First-principles data

wurtzite AlN with Mg on 8.33% of the cation sites and Zr on 8.33% of the cation sites, (0001) film at +1% biaxial strain, one quasi-random Al40Mg4Zr4N48 cell / r2SCAN+rVV10 / theoretical density 3.466 g/cm^3 / effective polar phonon frequency perpendicular to c 623 1/cm / effective polar phonon frequency along the c axis 529 1/cm
(10-10)-oriented VSi2 surface (P6222, No. 180), outer planes as cut: Si/Si2/V/Si2 at depths of 0.0/0.6/1.3/1.9 Å / r2SCAN+rVV10//rev-vdW-DF2 (remark: not checked against measurements) / electron work function 4.7 eV; vs observed: VSi2 (P6222): work function = 3.2 eV (298 K)
CdI2-type HfS2, sulfur-site fluorine / HSE06 / closest fluorine–hafnium distance, charge state +1 2.31 Å / F dopant offset from the lattice site at q = +1 0.65 Å / closest fluorine–hafnium distance, charge state 0 2.29 Å / F dopant offset from the lattice site at q = 0 0.66 Å
amorphous HfO2 with 6.7 OH/nm², HfCl4 adsorbed on a full inhibitor layer of hexanethiol (bound by HexSH + OH* → C6H13S* + H2O; 4.2 per nm²), 1.19 nm² cell / transition-state theory on r2SCAN+rVV10 (remark: not checked against measurements; one patch of a glass that a learned potential made; the adsorbed precursor has a lower state, perhaps behind a barrier; with estimated vibrations) / Arrhenius Ea for molecular desorption at 250 °C 0.74 eV / log₁₀ of the Arrhenius prefactor for desorption of the intact molecule, in s⁻¹, at 250 °C 18.2 / log10 k_des (k_des in s⁻¹) for desorption of the intact molecule at 150 °C 9.4 / log10 k_des (k_des in s⁻¹) for desorption of the intact molecule at 250 °C 11.1 / log10 k_des (k_des in s⁻¹) for desorption of the intact molecule at 350 °C 12.2
SiC (P63mc), O on C's site at the C core of the basal 30° Shockley partial, 4H polytype, Burgers vector 1/3⟨1-100⟩, line along ⟨11-20⟩, glide plane (0001), core structure: glide set, with its core atoms paired along the line, one defect per 12.3 Å of line / HSE06 on r2SCAN geometries (remark: the same calculation in r2SCAN missed its lab check in Si) / dislocation binding energy for a Fermi level 0.46 eV above the valence band maximum, positive if attractive 2.04 eV / dislocation binding energy for a Fermi level 2.39 eV above the valence band maximum, positive if attractive 4.69 eV
tetragonal (P42/nmc) ZrO2 with Yb on 12.5% of the cation sites and compensating vacancies on 3.12% of the O sites, stress-free, one quasi-random Zr28Yb4O62 cell / HSE06 on r2SCAN+rVV10 geometries (remark: the same calculation in r2SCAN+rVV10 missed its lab check) / energy relative to the polar o-phase (Pca2_1) -30.0 meV per formula unit
Sc2Ni2Sn (P4/mbm, No. 127), r2SCAN structure / r2SCAN / average Fermi velocity 4.75 ×10⁵ m/s
hydrogenated amorphous silicon carbonitride (a-SiCN:H, 21 at.% H, Si46N32C26H28 cell), reaction Si-H + NH3 → Si-NH2 + H2 of one molecule with one Si-H bond, at one 1.47 Å bond picked as typical, with the attacked Si bonded to 1 H, 2 N and 1 C, and the leaving H to 1 Si, with the molecule beside it, before it reacts / r2SCAN+rVV10 (remark: the glass is a bond-switching model) / distance between the attacked Si and the leaving H 1.45 Å / distance from the molecule-derived N to the attacked Si site 3.20 Å / distance between the attacking molecule's nitrogen and the transferring hydrogen 1.01 Å / H···H separation (leaving atom to transferred atom) 1.66 Å
diamond (C), hydrogen in an interstitial position, net spin 1 μB at charge 0 and 0 μB at charge -1 / DD-r2SCAN / ΔQ (0/-1) 0.26 amu^½ Å / largest single-atom relaxation between charge states 0 and -1 0.03 Å
clean Si(100)-p(2×2) with buckled dimers, C atom (bonded to 3 H and N; one of 2 alike) of intact adsorbed SiMe3(NMe2), coverage 0.85 per nm² / r2SCAN ΔSCF on r2SCAN+rVV10 geometries (remark: not checked against measurements) / XPS chemical shift of C 1s with respect to C bonded to 3 H and one N in gaseous (dimethylamino)trimethylsilane -0.03 eV / initial-state contribution to ΔEB(C 1s), referenced to the C site with one N and 3 H neighbors in (CH3)3SiN(CH3)2(g) 1.96 eV / C 1s XPS shift, final-state part (ref. C bonded to 3 H and 1 N in SiMe3(NMe2) gas) -1.99 eV
LaPtSn (P-62m, No. 189), r2SCAN structure / PBEsol + Boltzmann transport with a constant mean free path (remark: the same calculation in r2SCAN missed its lab check; the mean Hall coefficient's sign depends on the scattering that is assumed; so anisotropic that a polycrystal's value can lie far from the mean) / low-field ordinary Hall constant at 295 K for a field applied along the a direction (positive if hole-like) -1.05 ×10⁻¹⁰ m³/C / ordinary Hall coefficient R0 in the low-field limit (T = 295 K, H ∥ c, negative for electrons) -20.7 ×10⁻¹⁰ m³/C / low-field ordinary Hall constant at 295 K, averaged over field directions (positive if hole-like) -7.59 ×10⁻¹⁰ m³/C
In-doped monoclinic ZrO2 (P21/c) with In on 12.5% of cation sites and charge-compensating vacancies on 3.12% of O sites, stress-free, one quasi-random Zr28In4O62 cell / r2SCAN+rVV10 / lattice parameter β of the monoclinic cell 99.1 deg / volume per cation site 35.40 Å³